Computed values

Task: estimate the mBEEF result for orthorhombic Sc4Sb3Se [Pmm2].
Answer: density of electronic states g(E) within roughly 0.2 eV on either side of the Fermi level 0.396 states/eV per atom